DFT results

[r²SCAN] BiIn2Pt9 in P4/mmm, No. 123, neutral platinum monovacancy (site 2 of 4), 24-atom cell: mean outward shift of the defect site's first shell of neighbours = -0.041 Å, largest shift of a host atom = 0.139 Å
[PET-OMAD-S (machine-learned potential)] stannite CdCu2GeSe4, sodium atom occupying a germanium lattice site, 1 in 4: substitution energy = 0.9 eV
[PBEsol] Ba2PbPdO4 in I4/mmm: formation energy = -1.7 eV per atom
[HSE06] CsScS2 in R3m, (11-20) surface, 17.2 Å film: mean distance to the nearest neighbour = 2.735 Å, distance between the film's outermost nuclei = 17.41 Å, shortest distance between two atoms = 2.411 Å